DFT results

## Ra3Cm2MoO9 in P-3m1
hybrid DFT (HSE06) results
calculated band gap Eg: 2.52 eV

## monoclinic RbLiCdS₂ in C2/m, No. 12
r²SCAN+rVV10 shifted to the HSE06 gap results
direct absorption onset at α = 1 μm⁻¹: 3.03 eV
calculated absorption onset energy minus bandgap: 0.08 eV
direct absorption onset at α = 10 μm⁻¹: 4.09 eV
direct-transition absorption coefficient α(589 nm): 0.00 per μm
limiting efficiency of a 0.5-micrometre-thick solar cell based on the direct absorption spectrum: 4.3 %

## monoclinic Ba₃Pd₂Sn₄ in C2/m, No. 12
DFT (r2SCAN) results
imaginary dielectric function ε2 (interband only) at 0.5 eV: 37
imaginary dielectric function ε2 (interband only) at 0.75 eV: 19
imaginary dielectric function ε2 (interband only) at 1 eV: 13
imaginary dielectric function ε2 (interband only) at 1.25 eV: 15
imaginary dielectric function ε2 (interband only) at 1.5 eV: 15
imaginary dielectric function ε2 (interband only) at 2 eV: 8.7

## monoclinic SrN₂ in C2/c, No. 15
hybrid DFT (HSE06) results
calculated band gap Eg: 0.00 eV